SiO₂/Si(001) interface, Si dangling bond (backed by three Si, a model of the Pb1 centre) with Al in place of the Si near the interface, 0.7 Å into the Si from interface 2; r²SCAN (remark: one site in one model; not checked against measurements); passivation reaction energy (negative if exothermic) exchanging atoms with fcc Al and Si (Fermi level at mid-gap of Si): -0.12 eV